Task: estimate the DFT-LDA result for Cr (Im-3m).
Answer: unit cell dimension a 2.788 Å
In experiments on Cr (Im-3m), a = 2.88 Å.